- NiSi [Pnma], free-standing 1.19 nm diameter [100] nanowire, 48 atoms per repeat, as Ni24Si24: DFT (r2SCAN) g(E_F), electronic density of states per atom at the Fermi level 0.431 states/(eV atom)
- TiAl2 [Cmmm], atomic site-swapping disorder, LRO parameter 0.74, ordered = 1, random = 0: LDA on PBEsol geometries (remark: run without spin, though such a defect may be magnetic) g(E_F), electronic density of states per atom at the Fermi level 0.62 states/(eV atom), excess energy per atom over the defect-free crystal 0.109 eV/atom